First-principles data

Crystal & Symmetry & System & Functional & Remark & Result \\
\hline
SrAu$_{2}$Si$_{2}$ & I4/mmm, #139 & crystal structure from r2SCAN & DFT-PBEsol & - & product ρλ of resistivity and mean free path (constant mean free path, along a) 15.5 ×10⁻¹⁶ Ω m²; product ρλ of resistivity and mean free path (constant mean free path, along c) 12.0 ×10⁻¹⁶ Ω m²; product ρλ of resistivity and mean free path (constant mean free path, from the conductivity's mean over directions) 14.1 ×10⁻¹⁶ Ω m² \\
reaction Co(acac)2* → Co(acac)* + acac* on Si-terminated CoSi2(111) & - & acac: acetylacetonate & harmonic transition-state theory on RPBE//rev-vdW-DF2 & DFT didn't follow the whole path; the reactant is unbound in this method, so this means little & log10 of the forward rate constant in s⁻¹ (200 °C) 10.7; log10 of the forward rate constant in s⁻¹ (300 °C) 11.3; log10 of the forward rate constant in s⁻¹ (400 °C) 11.8 \\
RuAl & Pm$\bar{3}$m, #221 & freestanding (111) thin film (t = 0.78 nm), 9 atomic layers, Al-terminated on both sides, ordered O adlayer of 6.5 atoms/nm² on the top surface, T = 300 K, transport along [10$\bar{1}$] & RPBE on rescaled r²SCAN geometries & not checked against measurements & ballistic conductance per width (Fermi level shifted by -0.2 eV) 4.97 G₀/nm; ballistic conductance per width (Fermi level shifted by -0.1 eV) 4.08 G₀/nm; ballistic conductance per width (Fermi level shifted by +0.1 eV) 4.52 G₀/nm; ballistic conductance per width (Fermi level shifted by +0.2 eV) 5.10 G₀/nm \\
germanium (space group Fd-3m) with a substitutional carbon concentration of 1.4×10²¹ atoms/cm³ (3.12 at.%) & - & periodic charge-neutral doping, pristine r2SCAN lattice constants & DFT-r2SCAN & not checked against measurements & calculated change in the band gap from the dopants' lattice strain alone 0.118 eV \\
interfacial S in the Ir(111)/bcc-Ta(110) coincidence-lattice supercell & - & one impurity atom per 0.77 nm², near-coincidence match of 6:5 surface cells, in-plane rotation 19.5°, misfit accommodated by straining the tantalum 0.8% and -1.3% & DFT-PBEsol & not checked against measurements; an idealized interface, with no sites tried inside the Ta & segregation energy from a substitutional site in bulk Ir (negative if bound) (most stable site) -1.54 eV \\
Hf-site Mn in free-standing 1T-HfS$_{2}$ single layer & - & - & r²SCAN+rVV10 & - & most stable charge with Fermi level in mid gap 0.00 e \\
gas-phase reaction SeBr2 + H2O → SeBr(OH) + HBr & - & - & transition-state theory on PBE0-D3(BJ) & not checked against measurements; the barrier from the reactants' complex may be much higher & log10 of the rate per molecule in s⁻¹ under 100 Pa of the co-reactant (200 °C) -7.1; log10 of the rate per molecule in s⁻¹ under 100 Pa of the co-reactant (300 °C) -5.4; log10 of the rate per molecule in s⁻¹ under 100 Pa of the co-reactant (400 °C) -4.2 \\
bare TiN(100) & - & C atom (bonded to 3 H and C; one of 2 alike) of intact adsorbed AlMe2(OiPr), coverage 0.86 per nm² & PBEsol ΔSCF on r²SCAN+rVV10 geometries & its lab check passed, but had no case like this; the hole is probably overscreened in this small cell & core-level C 1s binding energy (from the Fermi level, calibrated to one measured line) 285.85 eV \\
NiCl2(10-14) with one added NiCl2 unit & - & reaction Ni(CO)2* + 2 Cl* → NiCl2(CO)2(g) at the added Ni atom (originally bonded to 4 Cl), 1.44 nm² cell & rev-vdW-DF2//r²SCAN+rVV10 & not checked against measurements; its electronic state is in doubt & desorption energy of the etch product 1.20 eV \\
Si(100)-(2×1), with one OH and one H on each dimer, and every OH on the same side of the row & - & band of the twist of CH2 bonded to C and N (mixed with the rock of CH3 bonded to C; the lower in wavenumber of 2 such; one mode per cell) at the reacting site after the step O-H* + Hf(NEtMe)4 → O-Hf(NEtMe)3* + HNEtMe, 1.2 nm² cell & r²SCAN+rVV10 & the product may have lower forms & harmonic wavenumber 1292 cm-1 \\
gaseous SnH2Br & - & name: bromodihydridotin & binary-encounter-Bethe (BEB) theory on Hartree-Fock orbitals with an ωB97M-V threshold & not checked against measurements & total electron-impact ionization cross section at 70 eV 8.96 Å²; total electron-impact ionization cross section at 100 eV 8.20 Å²; total electron-impact ionization cross section at 200 eV 5.95 Å²; total electron-impact ionization cross section at 500 eV 3.26 Å²; total electron-impact ionization cross section at 1000 eV 1.92 Å² \\
amorphous SiO2 with 4.1 OH per nm² & - & reaction [C2HN3]H* + RuO4 → [C2HN3]ORuO2(OH)* at a full inhibitor layer of 1,2,4-triazole (bound by triazole + OH* → C2H2N3* + H2O; 3.4 per nm²), less one molecule per cell,, 1.45 nm² cell & optB88-vdW//r²SCAN+rVV10 & not checked against measurements; from a constrained structure, not a true saddle; one patch of a glass that a learned potential made; the slab has a lower form & transition-state energy (relative to the separated reactants) 0.52 eV; activation barrier (from the adsorbed state) 1.10 eV \\
N on O's site in amorphous InGaZnO4 (cooled at 270 K/ps) & - & mean over sites & HSE06 (relaxed in HSE06) & a learned potential made the glass; not checked against measurements, and a related check on crystals missed & transition level below conduction band (+1/0) 0.81 eV; transition level below conduction band (0/-1) 0.96 eV; transition level above valence band (+1/-1) 1.62 eV; transition level above valence band (+1/0) 1.70 eV; transition level above valence band (0/-1) 1.54 eV \\
Ni$_{12}$P$_{5}$ & I4/m, #87 & - & r²SCAN+rVV10//rev-vdW-DF2 & not checked against measurements; has imaginary modes & harmonic enthalpy of formation at 298 K (from solid Ni and black phosphorus) -0.495 eV/atom \\
P42/nmc ZrO$_{2}$ containing 12.5 cation% Y, 6.25 cation% Ti and compensating vacancies on 3.12% of O sites & - & zero pressure, one Zr$_{26}$Y$_{4}$Ti$_{2}$O$_{62}$ SQS & r²SCAN+rVV10 & this method missed its lab check; the polar phase is strongly distorted & energy relative to the polar Pca21 phase -29.9 meV per formula unit \\
HfO$_{2}$ in the polar orthorhombic Pca2_1 structure with Al replacing 6.25% and Ti replacing 3.12% of the cations, charge-balanced by vacancies on 1.56% of the O sites & - & zero pressure, one Hf$_{29}$Al$_{2}$TiO$_{63}$ SQS & r²SCAN+rVV10 & not checked against measurements & mean optical permittivity 4.68 \\